MgZn2-type ThTc2, spin-restricted by r2SCAN → shear modulus 10.8 GPa, Young's modulus 31.7 GPa